| formula | symmetry | system | functional | remark | result |
|---|---|---|---|---|---|
| HfNi6Sb | No. 123 | - | DFT-r2SCAN | - | V/N 13 A^3/atom |
| SAsF3 | No. 62 | - | vdW-DF-cx | doubtful: it includes the strain energy of another functional's geometry | ΔEf -0.8 eV/atom |
| Hg2Cd3S3Te2 | No. 160 | - | DFT-PBEsol | - | bulk elastic modulus 50 GPa |
| palladium monogermanide (PdGe) | No. 194 | - | mBEEF | - | ΔEf -0.5 eV/atom |
| ScAgCuAl | No. 216 | - | DFT-r2SCAN | - | length of lattice vector a 6.379 Å; calculated density 6.226 g cm⁻³; average nearest-neighbour interatomic distance 2.762 Å |
| Be2Si2SbAs3 | No. 5 | - | SevenNet-l3i5 (machine-learned potential) | - | lowest zone-center optical phonon frequency (negative if imaginary) 102.3 1/cm |
| Sb2AsTe | C2/m | +3% shear strain between [010] and [100] | DFT-r2SCAN | - | average nearest-neighbour interatomic distance 2.962 Å; minimum distance from As to its nearest neighbors 2.898 Å; d_max from As to its first coordination shell 3.061 Å |
| CsRb2TcO4 | I-4 | - | DFT-PBEsol | - | calculated energy band gap 0.9 eV |
| In3ScO6 | No. 148 | - | DD-r2SCANH | - | calculated energy band gap 4.2 eV |
| H8Co3P2O12 | No. 14 | - | CHGNet 0.3.0 (machine-learned potential) | without LO-TO splitting | highest phonon wavenumber at q = 0 (without LO–TO splitting) 2995 1/cm |
| Sc2InGaN4 | No. 44 | - | PET-OMat-S (machine-learned potential) | - | ΔEf -0.9 eV/atom |
| Ta5WCr4 | No. 123 | - | GAM | - | V/N 15 A^3/atom |
| VCo | Pm-3m | - | r2SCAN+SOC | - | density of electronic states g(E) within roughly 0.2 eV on either side of the Fermi level 0.531 states/eV per atom; largest on-site spin moment 1.473 μ_B; maximum absolute m_orb over all atomic sites 0.039 μ_B |
| FeCu2 | No. 11 | - | PET-OMat-S (machine-learned potential) | not the ground state | V/N 12 A^3/atom |
| FePdPt2Ni4 | No. 115 | at 6 GPa | DFT-r2SCAN | - | density of electronic states g(E) within roughly 0.4 eV on either side of the Fermi level 0.818 states/eV per atom; spin polarization P close to the Fermi level -64.34 %; largest on-site spin moment 3.188 μ_B |
| CdMoIr2 | No. 123 | - | DFT-r2SCAN | - | V/N 16 A^3/atom |
| CuPb4S2Te3 | No. 107 | - | DFT-PBEsol | - | density of electronic states g(E) within roughly 0.2 eV on either side of the Fermi level 0.381 states/eV per atom |
| VZnGa | No. 194 | at 6 GPa | PBEsol+D3(BJ)-ATM | - | total magnetic moment per atom 0.3 μB/atom |
| Cs2K3AuO2Te | No. 115 | - | HISS | doubtful | directionally averaged hole effective mass (harmonic mean) 1.782 m0 |
| NaSrHgBi | No. 216 | -4.5% biaxial strain in the (001) plane | DFT-PBEsol | doubtful: the gap is so narrow that the bands may be crossed or inverted | calculated energy band gap 0.1 eV |
| Li2AgAuP4 | No. 1 | - | DFT-r2SCAN | - | calculated smallest direct gap 0.947 eV |
| NiBiF5 | C2/c | spins parallel | DFT-HSE06 | - | largest on-site spin moment 1.799 μ_B |
| CuBiOTe | P4/nmm | - | DFT (LDA) | doubtful: it includes the strain energy of another functional's geometry | ΔEf -0.7 eV/atom |
| Mn6CN2 | No. 162 | at 10 GPa | DFT-HSE06 | doubtful | V/N 11 A^3/atom |